Calculated properties

hydroxylated monoclinic HfO2(001), with 7.6 bridging OH per nm², surface O atom (bonded to 2 Hf, and to B of the adsorbate; 0.1 Å below the adsorbate-free surface's top heavy atom) beside intact adsorbed BCl3, coverage 0.95 per nm² / PBEsol ΔSCF on r²SCAN+rVV10 geometries (remark: its lab check passed, but had no case like this) / O 1s core ionization energy (relative to the vacuum level of the surface with no adsorbate, calibrated using one experimental peak): 536.43 eV / XPS chemical shift of O 1s from the substrate component: 1.03 eV
AlClF on Al-terminated Ni<sub>2</sub>Al<sub>3</sub>(10-11) / rev-vdW-DF2 (remark: this method missed its lab check) / E<sub>f</sub> (vs. Al(s), HCl(g), HF(g), H<sub>2</sub>(g)): -3.62 eV
α-cristobalite SiO<sub>2</sub>(101) surface with 4.9 single silanol groups/nm², reaction O-AlMe2* + H2 → O-AlHMe* + CH4 (co-reactant's ligand exchange; following O-H* + AlMe3 → O-AlMe2* + CH4; the grafted Al is bonded to one O and one OH of the surface), simulation box cross-sectional area: 1.63 nm2 / r²SCAN+rVV10 (remark: not checked against measurements) / reactant adsorption energy (negative if bound): -0.06 eV / reaction energy with reactants and products at infinite separation: -0.16 eV / ΔE from infinitely separated reactants to infinitely separated products for the best of the sites tested: -0.31 eV / energy of the adsorbed products relative to the separated reactants, prior to desorption: 0.34 eV
ruthenium (Ru) (No. 194), ordered substitutional alloy with Os occupying 1/16 of the Ru sites, Ru<sub>15</sub>Os (P-6m2), uncharged cell, stretched in the [0001] direction with all other strains free to relax / r²SCAN / volume strain ε<sub>V</sub> in tension at ε = 10.4%: 6.6 % / volume strain ε<sub>V</sub> in tension at ε = 10.9%: 6.9 % / volume strain ε<sub>V</sub> in tension at ε = 12.5%: 7.8 % / volume strain ε<sub>V</sub> in tension at ε = 15%: 9.1 %
Ge(111)-H surface, neutral S atom on Ge's site, slab model with a 1.25 nm² lateral cell / r²SCAN+rVV10 (remark: this method missed its lab check) / segregation energy from the eighth atomic layer to the top atomic layer, with that site's H gone to the gas as ½ H<sub>2</sub> (negative if favourable): -1.26 eV
AlN(10-10) slab whose top Al atoms each carry one NH<sub>2</sub> and whose top N atoms each carry one H, reaction N-H* + Ti(OiPr)4 → N-Ti(OiPr)3* + iPrOH (first ligand exchange), simulation box cross-sectional area: 0.93 nm2 / HSE06-D3(BJ)//r²SCAN+rVV10 (remark: not checked against measurements) / reactant adsorption energy (negative if bound): -1.31 eV / reaction energy with reactants and products at infinite separation: -0.24 eV / ΔE from infinitely separated reactants to infinitely separated products for the best of the sites tested: -0.45 eV / energy of the adsorbed products relative to the separated reactants, prior to desorption: -0.72 eV / energy cost of releasing the product molecule from the surface into the gas phase: 0.48 eV
wurtzite gallium nitride, Sc–vacancy defect pair (Sc<sub>Ga</sub>–V<sub>N</sub>), charge -1, spin 1, about Cs symmetry, nucleus: N with 4 Ga at 1.92 to 2.00 Å, 3.64 Å from the atom with the most spin, mean of 4 alike / HSE (remark: the ground state is unsure) / p-orbital spin population in the atom's PAW sphere: 0.042 electrons
amorphous InGaZnO_x (In/Ga/Zn molar ratio 1/1/2), O atom (bonded to 2 In and 2 Zn at 1.96 to 2.54 Å), quenched structure 7, no defects / HSE06 on r²SCAN geometries (remark: such values missed their lab check; a learned potential made the glass) / NQCC C_Q for ¹⁷O: 2.01 MHz
scission of surface-bound HCOOH into surface-bound HCO and OH on Rh(100) / harmonic transition-state theory on RPBE//rev-vdW-DF2 / log10 of the rate constant of the forward reaction in s⁻¹ at 200 °C: 4.6 / log10 of the rate constant of the forward reaction in s⁻¹ at 300 °C: 5.8 / log10 of the rate constant of the forward reaction in s⁻¹ at 400 °C: 6.6 / log10 of the backward rate constant in site⁻¹ s⁻¹ at 300 °C and unit coverages: 4.2 / reactive sticking coefficient at 300 °C (log10): -9.2
a bilayer of GaSe-type Ga2SSe (Se-Ga-Ga-S from the bottom) on SnS2 sliding from AbC AbbA to AbC BccB stacking, sites lettered from the bottom, anions in capitals, strained to a common lattice / optB86b-vdW (remark: not checked against measurements) / lattice parameter: 3.677 Å / electrostatic potential step change (top − bottom, in vacuum): 4.5 mV / switchable 2D sheet polarization (half the size of the change in dipole per area normal to the plane): 0.020 pC/m
the gas-phase protolysis Rh(EtCp)(cod) + CH3OH → Rh(CH3O)(cod) + EtCpH, EtCpH: 1-ethylcyclopentadiene, cod: 1,5-cyclooctadiene / ωB97M-V//ωB97X-D3(BJ) (remark: this method missed its lab check on transition metals' reaction enthalpies) / molar reaction enthalpy Δ<sub>r</sub>H at T = 298 K: 165.9 kJ mol⁻¹ / Gibbs free energy change for the reaction at 100 °C and 1 bar: 155.5 kJ mol⁻¹ / Gibbs free energy change for the reaction at 200 °C and 1 bar: 152.5 kJ mol⁻¹ / Gibbs free energy change for the reaction at 300 °C and 1 bar: 149.4 kJ mol⁻¹ / Gibbs free energy change for the reaction at 400 °C and 1 bar: 146.4 kJ mol⁻¹
monoclinic As2Se3 (P21/c), vanadium (V, which isn't a vacancy) on As's site, on the 4e site with 3 Se neighbours at a mean 2.42 Å / r²SCAN+rVV10 / unpaired electron number in the q = +1 state: 1 / unpaired electron number in the q = 0 state: 2 / unpaired electron number in the q = -1 state: 3 / V local moment for q = +1 (PAW sphere): 1.23 μ_B / V local moment for q = 0 (PAW sphere): 1.95 μ_B / V local moment for q = -1 (PAW sphere): 2.49 μ_B
initially bare GaAs(110), after adsorbing 22.2 F per nm², reaction 1/2 F2(g) → F(surface), 1.35 nm² cell / RPBE//r²SCAN+rVV10 (remark: r2SCAN+rVV10 missed its lab check on metals; a rebuilt layer, which a real surface needn't reach) / average reaction energy from zero to this coverage: -2.92 eV / ΔE<sub>r</sub> averaged over the coverage interval starting at 17.7 nm⁻² and ending at this coverage: -2.73 eV
amorphous In-Zn-O with In:Zn = 2:1, O atom (bonded to 3 In and 1 Zn; 2.80 Å from the defect) at an O vacancy with one H 3.7 Å away (charge -1; as H on metal; the missing O was bonded to 1 In and 2 Zn; the metals nearest to the vacant site are Zn at 1.7 Å, In at 1.8 Å, Zn at 1.8 Å, Zn at 3.0 Å and In at 3.4 Å) / r²SCAN (remark: not checked against measurements; a learned potential made the glass; it may ionize in a larger cell; metals trap two of the electrons, and in HSE06 such forms are almost never as stable as charge +1; without the cell's charged background, about 0.2 eV higher per unit of positive charge; with the core hole its sign may differ) / initial-state oxygen 1s core-electron binding energy minus its mean value in the film without defects: 0.37 eV / initial-state oxygen 1s core-electron binding energy minus that of the same atom without the defect: 0.13 eV
near-interface V_Ga for SiO<sub>2</sub> on polar-face Al<sub>0.25</sub>Ga<sub>0.75</sub>N, Al<sub>0.25</sub>Ga<sub>0.75</sub>N (000-1) N-face against SiO<sub>2</sub>, interface 2, 3.9 Å into Al<sub>0.25</sub>Ga<sub>0.75</sub>N, site bonded to 4 N / r²SCAN (remark: one site in one model; a metastable level in HSE06; a broken-symmetry spin state; the same calculation in HSE06 missed its lab check) / ε(+1/0) − E<sub>VBM</sub>, Al<sub>0.25</sub>Ga<sub>0.75</sub>N: 0.27 eV
near-interfacial O_i defect in an a-HfO<sub>2</sub>/a-InGa<sub>3</sub>Zn<sub>2</sub>O<sub>8</sub> stack, 0.1 Å into the amorphous HfO<sub>2</sub> layer from interface #2, charge-+2 geometry bonded to 1 Hf + 2 O, charge--2 geometry bonded to 2 Hf + 1 In / r²SCAN (remark: one site in one model; not converged with the cell's size; the same calculation in HSE06 missed its lab check) / U_eff = E(q+1) + E(q−1) − 2E(q) at q = -1: -0.36 eV
amorphous-phase Ga<sub>2</sub>O<sub>3</sub>, O atom (bonded to 3 Ga; 3.85 Å from the defect) at an O vacancy holding two H (charge +2; as one H on metal and a hydroxyl; the missing O was bonded to 3 Ga; nearest metals Ga at 1.9 Å, Ga at 2.3 Å, Ga at 2.5 Å, Ga at 2.7 Å and Ga at 2.9 Å) / LAK on r²SCAN geometries (remark: such values missed their lab check; a learned potential made the glass) / NQCC C_Q for ¹⁷O: 3.36 MHz
bare Pt(111), ordered monolayer of the phosphonic acid C11H25O4P (R-PO(OH)2 → RPO3H* + ½ H2, R = 11-hydroxyundecyl) / BEEF-vdW on rev-vdW-DF2 geometries (remark: this kind of calculation missed its lab check; at one density or more, includes a rearrangement of the surface) / surface density that minimises the energy per adsorbed molecule (3.75, 4.28 and 5 compared): 4.28 molecules/nm²
interstitial H near the interface of pseudomorphic Al0.25Ga0.75As on GaAs(001), 7.0 Å into the GaAs from interface 2, bonded to 1 As + 1 Ga at charge +1, bonded to 1 Ga at charge -1 / r²SCAN (remark: one site in one model; one charge is only metastable; the same calculation in HSE06 missed its lab check) / ε(+1/0) − E<sub>VBM</sub>, GaAs: 0.96 eV
amorphous-phase InGaZnO<sub>4</sub>, H atom (neighbours Zn at 1.73 Å (which has 4 O), In at 1.77 Å (4 O); nearest O at 2.38 and 2.48 Å) at an O vacancy with one H 2.7 Å away (charge -1; as H on metal; the missing O was bonded to 1 In and 2 Zn; the metals nearest to the vacant site are Zn at 1.2 Å, Zn at 1.8 Å, In at 2.3 Å, Ga at 2.9 Å and Ga at 2.9 Å) / r²SCAN (remark: such values missed their lab check, which had only other elements; a learned potential made the glass; metals trap two of the electrons, and in HSE06 such forms are almost never as stable as charge +1) / quadrupolar coupling C_Q(²H): 0.086 MHz / asymmetry parameter η of the electric field gradient tensor: 0.05
the aqueous cleavage of the Si-Si bond of SiF3-SiH2F (a cluster model of silicon) by OH⁻, 3 further explicit waters, etchant at 1 mol/L, associative path / ωB97M-V/SMD//B3LYP-D4 (remark: this method missed its lab check) / free energy of activation ΔG<sub>act</sub> (25 °C, max. rise from reactants or any prior minimum): 76.4 kJ mol⁻¹ / log10 of the pseudo-first-order Eyring rate constant per bond in s⁻¹ at 25 °C and 1 mol/L etchant: -0.6
rhombohedral barium titanate, Ru at an interstitial site / G₀W₀@r²SCAN + r²SCAN relaxation energies (remark: a lower state may be missing; less sure for a partly filled d or f shell; the host's gap is unsure; not converged with the cell's size; not checked against measurements) / charge-state transition level (+/0) referenced to the VBM: 3.16 eV
Mo<sub>3</sub>Al (No. 223), W-for-Al substitution / r²SCAN (remark: not checked against measurements) / W impurity formation energy, referenced to bulk W and bulk Al: 1.89 eV
bond cleavage in adsorbed CH<sub>3</sub>CHCH<sub>3</sub> yielding CH<sub>3</sub>CCH<sub>3</sub>* + H* on the Mo/Si termination of tetragonal MoSi<sub>2</sub>(110) / RPBE//rev-vdW-DF2 (remark: not checked against measurements) / ΔE<sub>r</sub> (each adsorbed species calculated separately): 0.37 eV